Calculated properties

With HSE06, we obtain for a sheet of Sn3SSe5 a computed band gap of 1.53 eV.